Within DFT-HSE06, Mn3Fe4 in R3 is found to have an electronic density of states near the Fermi level (within about 0.4 eV) of 0.467 states/eV per atom, a degree of spin polarisation around E_F of -65.22 % and a highest spin moment of any atom of 3.591 μB.
F6 Ni1 Sr1 (11-20) in No. 166 (film thickness 3.6 Å) was studied in r2SCAN+rVV10, where its specific surface energy equals 0.42 J/m².
Cd3 S4 Se2 Zn3 (100) in No. 5 (film thickness 18.1 Å) was studied in DFT-PBEsol, where its specific surface energy equals 0.39 J/m².
Within rSCAN, Ag1 As2 Cu1 O4 in No. 1 (remark: doubtful: it includes the strain energy of another functional's geometry) is found to have a ΔE_f of -0.91 eV/atom.